Computed values

Im-3m Mo(110) on Fd-3m Bi2Sn2O7(110) / r2SCAN+rVV10 with HSE06 band edges (remark: this method failed a lab check: a barrier's change between two metals on one substrate) / hole barrier: 3.08 eV
crystalline TaTiC₂/ZrO₂ interface, interfacial oxygen 2 nm⁻² / r2SCAN with HSE06 band edges (remark: a learned potential made the glass; doubtful) / hole barrier: 2.757 eV
NbSn/HfSiO₄ interface / r2SCAN with HSE06 band edges (remark: a learned potential made the glass; doubtful) / hole barrier: 4.048 eV
crystalline W₃Al/Al₂O₃ interface, interfacial oxygen 7 nm⁻² / r2SCAN with HSE06 band edges (remark: a learned potential made the glass; doubtful) / hole barrier: 4.225 eV
amorphous Al0.6Si0.4O1.7 on 4H-SiC / r2SCAN with hybrid band edges (remark: a learned potential made the glass) / hole barrier: 3.482 eV
BaSn on amorphous ZrO2 / r2SCAN with HSE06 band edges (remark: a learned potential made the glass; doubtful) / hole barrier: 4.305 eV
crystalline WAlC₂/HfO₂ interface, interfacial oxygen 2 nm⁻² / r2SCAN with HSE06 band edges (remark: a learned potential made the glass; doubtful) / hole barrier: 4.191 eV
Ni₃Cr/ZrO₂ interface / r2SCAN with HSE06 band edges (remark: a learned potential made the glass; doubtful) / hole barrier: 3.51 eV